First-principles data

The reaction [C2H3O2]* + Hf(OiPr)4 → OiPr* + [C2H3O2]Hf(OiPr)3 (Hf(OiPr)4 = tetraisopropoxohafnium) at a full inhibitor layer of acetic acid (bound by AcOH + NH2* → C2H3O2* + NH3; 4.3 per nm²) on amorphous Si₃N₄ with 4.3 NH₂ and 4.3 NH per 100 Å² of surface (1.16 nm² cell, gas at 10 Pa) was studied in transition-state theory on r2SCAN+rVV10 (remark: not checked against measurements; crowded by its periodic images; its edge-sharing tetrahedra may be unusually reactive; one patch of a glass that a learned potential made; the slab has a lower form; with estimated vibrations), where its log10 of the prefactor of the reaction from the adsorbed state in s⁻¹ (250 °C) equals 13.1 and its log10 of the rate constant of the reaction from the adsorbed state in s⁻¹ (250 °C) equals -10.7.

An O atom (neighbours Ga at 1.85 Å (which has 4 O), Ga at 1.90 Å (4 O), In at 2.08 Å (5 O); 2.53 Å from the defect) at an O vacancy holding one H (charge +1; as H on metal; the missing O was bonded to 1 In and 2 Ga; nearest metals Ga at 1.5 Å, Ga at 2.0 Å, In at 2.5 Å, In at 3.2 Å and Ga at 3.6 Å) in amorphous InGaZnO4 (cooled at 3 K/ps) was studied in r²SCAN (remark: such values missed their lab check; a learned potential made the glass; includes a lasting rearrangement of the glass), where its quadrupole coupling C_Q of ¹⁷O equals 6.28 MHz and its field-gradient asymmetry η equals 0.76.

Within LAK on r2SCAN geometries, an O atom (bonded to 3 In at 2.03 to 2.13 Å) (the highest in coupling of 3 such) in amorphous In2O3 (defect-free, quenched sample 4) (remark: such values missed their lab check; a learned potential made the glass) is found to have a quadrupole coupling C_Q of ¹⁷O of 5.54 MHz.

Within r²SCAN, an Ir interstitial in α-quartz SiO₂ [P3₂21] (net spin 0 μB at charge -1 and 1 μB at charge -2, in a metastable form at charge -2) (remark: one charge would lose its carrier to a band) is found to have a mass-weighted displacement ΔQ between the charge states (-1/-2) of 11.10 amu^½ Å and a largest displacement of an atom between the charge states (-1/-2) of 0.86 Å.